First-principles data

compound; system; theory; remark; result
dried amorphous SiO2, with strained, exposed Si and 1.4 free OH per nm²; "N atom (in C2H6N; bonded to 2 C, and to Si of the surface) of reacted SiH(NMe2)3 (split into C4H13N2Si (on O) and C2H6N (on Si)), coverage 0.69 per nm²"; PBEsol ΔSCF on r2SCAN+rVV10 geometries; "not checked against measurements; one small patch, and a learned potential made the glass; the surface is metastable, as it has a lower form; other products may be lower"; N 1s core-level shift (CLS) referenced to N with 2 C and one Si as bonded neighbors in the free tris(dimethylamino)silane (3DMAS) molecule 0.70 eV
amorphous Si3N4 with 4.3 NH2 and 4.3 NH per 100 Å² of surface; reaction N-H* + LaCp3 → N-La(C5H5)2* + CpH (LaCp3 = tris(cyclopentadienyl)lanthanum), 1.16 nm² cell, gas at 10 Pa; transition-state theory on rev-vdW-DF2//r2SCAN+rVV10; "this method missed its lab check on sticking probabilities; crowded by its periodic images; its edge-sharing tetrahedra may be unusually reactive; one patch of a glass that a learned potential made; the slab has a lower form"; "Arrhenius activation energy referenced to the adsorbed state at 250 °C 0.82 eV; log k (base 10, k in s⁻¹) for the surface reaction from the adsorbed state at 250 °C 5.5; log10(k_rev/s⁻¹) at 250 °C 10.3; decadic logarithm of the reaction probability per incident molecule at 250 °C -0.9"
SiMe2Cl2 adsorbed on bare Ir(111); coverage 0.98 per nm², reacted: split into SiC2H6Cl (on Ir) and Cl (on Ir), 1 Si-Cl bond opened; vdW-DF2; "the same calculation in r2SCAN+rVV10 missed its lab check; other products may be lower"; reaction energy for chemisorption from the gas, with reaction at the surface (negative = exothermic) -0.80 eV
Lu+Ta co-substituted ZrO2 with the tetragonal P42/nmc structure (cation-site fractions: 3.12% Lu, 3.12% Ta); stress-free, one quasi-random Zr30LuTaO64 cell; HSE06; not checked against measurements; mean electronic dielectric constant 4.73
gaseous MoCl4(NEtMe); name: tetrachloro(ethylmethylamido)molybdenum; binary-encounter-Bethe (BEB) theory on Hartree-Fock orbitals with an ωB97M-V threshold; "not checked against measurements; its ionization threshold is unsure; Hartree-Fock's electronic state may differ from DFT's"; "total ionization cross section at an incident electron energy of 10 eV 0.130 Å²; total ionization cross section at an incident electron energy of 12 eV 0.684 Å²; total ionization cross section at an incident electron energy of 15 eV 3.25 Å²; total ionization cross section at an incident electron energy of 20 eV 8.98 Å²; total ionization cross section at an incident electron energy of 30 eV 17.2 Å²; total ionization cross section at an incident electron energy of 50 eV 24.2 Å²"
clean ruthenium (0001) surface; "bis(acetylacetonato)dicarbonylruthenium adsorbed on a full inhibitor layer of aniline (bound by aniline → C6H6N* + ½ H2; 1.9 per nm²), less one molecule per cell,, 1.57 nm² cell"; transition-state theory on rev-vdW-DF2//r2SCAN+rVV10; "not checked against measurements; with estimated vibrations"; "Arrhenius parameter E_a of molecular desorption at 250 °C 2.61 eV; log10 k_des (k_des in s⁻¹) for desorption of the intact molecule at 150 °C -10.7; log10 k_des (k_des in s⁻¹) for desorption of the intact molecule at 250 °C -4.7; log10 k_des (k_des in s⁻¹) for desorption of the intact molecule at 350 °C -0.7"
gas-phase dissociative ionization e⁻ + MoCp2(OH) → MoCp(OH)⁺ + Cp + 2 e⁻; -; B2GP-PLYP-D3(BJ)//ωB97X-D3(BJ); not checked against measurements; thermodynamic threshold energy at 0 K 9.56 eV
amorphous TiO2 with 4.1 OH per nm²; reaction O-H* + HfCp(OMe)3 → O-Hf(OMe)3* + CpH (HfCp(OMe)3 = (cyclopentadienyl)trimethoxohafnium), 1.46 nm² cell; r2SCAN+rVV10; "not checked against measurements; one patch of a glass that a learned potential made"; "adsorbed-product state energy with respect to the isolated reactants -1.74 eV; reaction energy from the separated reactants to the separated products -1.28 eV; desorption energy of the gaseous by-product 0.45 eV"
gaseous InCl(OiPr); name: chloro(isopropoxo)indium; ωB97X-D3(BJ); -; "net Hirshfeld charge on the In atom 0.50 e; net Hirshfeld charge on the Cl atom -0.29 e; q_Hirshfeld(OiPr) -0.22 e; Hirshfeld spin population ρ_spin(In) 0.63; Hirshfeld spin population ρ_spin(Cl) 0.14; integrated Hirshfeld spin density on the isopropoxy group 0.23"
transition state of the gas-phase reaction HfCp2Cl2 + SiH(OSiH3)3 → Hf(Si(OSiH3)3)Cp2Cl + HCl; "singlet path; second reactant: a molecular model of a hydride; surface modeled: silica"; ωB97X-D3(BJ); -; "magnitude of ν_imag 664 1/cm; Hf–H distance for the extra bond between the two reactants 2.24 Å; Hf-H Mayer bond order (extra bond between the reactants) 0.17; Hirshfeld charge of the first reactant fragment 0.18 e"
perovskite modification of KNbO3; (001) film at -1% biaxial strain, space group Cm; GGA-PBEsol; "not checked against measurements; functionals give different space groups"; "lowest Γ-point optical phonon frequency (20-atom cell, no LO-TO splitting) 86 1/cm; maximum optical phonon frequency at Γ (20-atom cell, LO–TO splitting neglected) 894 1/cm"
amorphous SiN:H containing 20 at.% hydrogen (modeled as Si44N62H26); reaction Si-N + CH3OH → Si-OCH3 + H-N of one molecule with one Si-N bond, at one 1.79 Å bond picked for a low transition state, with the attacked Si bonded to 1 H and 3 N, and the leaving N to 1 H and 2 Si at angles of 119° and 126° to the bond; PBE0-D3(BJ) on r2SCAN+rVV10 geometries; "barely checked against measurements; the glass is a bond-switching model; probably about 0.2 eV too low, to judge by coupled cluster on molecules; includes a lasting rearrangement of the glass"; reaction barrier measured from the free molecule and the empty glass 0.07 eV